Pb2HfSnO6 (Pmm2) was studied in CHGNet 0.3.0 (machine-learned potential), where its V/N equals 14 Å³ per atom. Within LDA, Co1 Pt1 Ru2 Si8 (P2/m, no. 10) is found to have a V/N of 14 Å³ per atom. Within PBEsol, Ir1 Na4 O6 Ru1 (C2, no. 5) (+1% [100] uniaxial strain) is found to have a V/N of 11 Å³ per atom. Mg2STe (P3m1) was studied in r2SCAN, where its V/N equals 28 Å³ per atom. Within SevenNet-0 (machine-learned potential), MnFe2 (P-3m1) is found to have a V/N of 11 Å³ per atom. Within MEAM (force field), Fe3 Mn1 (P-6m2, no. 187) is found to have a V/N of 12 Å³ per atom. Within PBEsol, Ge2 Si1 (C2/m, no. 12) is found to have a V/N of 22 Å³ per atom. Cu1 I1 P1 Sb1 (P3m1, no. 156) was studied in MACE-MPA-0+D3(BJ) (machine-learned potential), where its V/N equals 23 Å³ per atom.